DFT results

| crystal | symmetry | theory | result |
|---|---|---|---|
| rubidium potassium rhodium oxide Rb2K2RhO4 | C2/m, no. 12 | r2SCAN meta-GGA | 2p orbital population per O atom (occupied states) 5.1; centroid of the occupied O 2p PDOS (E_VBM = 0) -1.97 eV |
| Mg5GaSn intermetallic | P4/mmm, no. 123 | r2SCAN meta-GGA | 4s orbital population per Ga atom (occupied states) 1.6; centre of gravity of the occupied Ga 4s states with respect to the Fermi energy -6.88 eV; 4p orbital population per Ga atom (occupied states) 4.1; centre of gravity of the occupied Ga 4p states with respect to the Fermi energy -2.58 eV; 5s orbital population per Sn atom (occupied states) 1.8; centre of gravity of the occupied Sn 5s states with respect to the Fermi energy -7.92 eV |
| yttrium magnesium telluride Y2MgTe4 | Fd-3m, no. 227 | r2SCAN+rVV10 | 4d orbital population per Y atom (occupied states) 1.8; 5s orbital population per Te atom (occupied states) 1.7; centroid of the occupied Te 5s PDOS (E_VBM = 0) -10.29 eV; 5p orbital population per Te atom (occupied states) 4.8; centroid of the occupied Te 5p PDOS (E_VBM = 0) -1.85 eV |
| Co2NiPd intermetallic | P4/nmm, no. 129 | r2SCAN meta-GGA | 3d orbital population per Co atom (occupied states) 7.7; centre of gravity of the occupied Co 3d states with respect to the Fermi energy -2.87 eV; 3d orbital population per Ni atom (occupied states) 8.8; centre of gravity of the occupied Ni 3d states with respect to the Fermi energy -2.40 eV; 4d orbital population per Pd atom (occupied states) 9.3; centre of gravity of the occupied Pd 4d states with respect to the Fermi energy -3.26 eV |